Computed values

The (F_N + Li_Ga) complex in alpha-gallium nitride (charge 0, Cs symmetry) was studied in HSE06 at r2SCAN's lattice, where its mean distance from Li to 3 N neighbours (for the defect's Li, 72-site cell, one k-point) equals 1.977 Å and its mean distance from F to 3 Ga neighbours (for the defect's F, 72-site cell, one k-point) equals 2.142 Å.